{"compound": "alpha-GeTe", "space_group": "R3m", "system": "V substituting for Ge, 1 in 16", "method": "HSE06", "calculated largest Eg near the Fermi energy [eV]": 0.858, "calculated HOMO-LUMO gap [eV]": 0.858, "net magnetic moment of the simulation cell (spin only) [μ_B]": 3, "highest spin moment of any atom [μ_B]": 2.789, "lab value": "undoped GeTe (R3m): optical gap = 0.5 eV"}